Simulation summary

## triclinic Sr10O4(AsO3)3(AsO4) (space group P1, triclinic)
HSE06 results
magnetic moment: 0.0 μB per atom

## orthorhombic Ga9Ge2BiAs6 (space group Imm2, orthorhombic)
r2SCAN results
magnetic moment: 0.0 μB per atom

## hexagonal Ni3Pt (space group P63/mmc, hexagonal)
r2SCAN results
ρ_calc: 12.90 g/cm^3
formation energy with respect to competing phases: 33 meV atom⁻¹
crystal binding energy relative to isolated atoms: 4.97 eV atom⁻¹
total DOS at the Fermi energy: 0.91 per eV per atom

## monoclinic Ba2(PO4)I (100) surface (space group P21/c, monoclinic)
r2SCAN+rVV10 results
ionisation energy I at the semilocal level: 7.44 eV
EA (semi-local DFT): 2.50 eV